[PBEsol] Pb5CdS6 in C2/m, monoclinic: shear modulus (Hill average) = 28.23 GPa, Young's modulus (Hill average) = 73.30 GPa, Poisson's ratio (Hill average) = 0.298, longitudinal speed of sound in a polycrystal = 3.617 km/s, transverse speed of sound in a polycrystal = 1.939 km/s
[RS-DDH] ordered CaCd0.5Zn0.5Se2 in Amm2, orthorhombic: calculated band gap = 2.9 eV